Simulation summary

Crystal & System & Method & n-type PF_max (300 K, τ = 10 fs) [μW/(cm K²)] & Maximum n-type power factor along the best axis at 300 K (τ = 10 fs) [μW/(cm K²)] & Hole conductivity effective mass m*_c (p = 10²⁰ cm⁻³, T = 300 K) [m₀] & Power factor S²σ at optimal hole doping at 300 K for a relaxation time of 10 fs [μW/(cm K²)] & Best-axis power factor S²σ at optimal hole doping at 300 K for a relaxation time of 10 fs [μW/(cm K²)] \\
\hline
chalcopyrite SnMgAs₂ & temperature: 300, doping: 20 & r2SCAN with spin-orbit coupling & 1.1 & 1.1 & 0.67 & 7.9 & 8.7 \\